First-principles data

Formula	System	Functional	Remark	Stable charge across the gap of Ge [e]
Ge dangling bond backed by Ge_2O, with added OH, in the interface region of Al2O3 on a Ge(001) substrate	0.2 Å into the Ge from interface 2, the lower (001) face of Ge against Al2O3	DFT-HSE06	one site in one model; shallow levels aren't counted; a lower structure may be missing; the passivant also bonds to other atoms	0.00
near-interfacial oxygen vacancy in the SiO2/Ge(001) system	2.8 Å into the amorphous SiO2 from interface 2, at a site bonded to 2 Si	DFT-r2SCAN	one site in one model; shallow levels aren't counted	0.00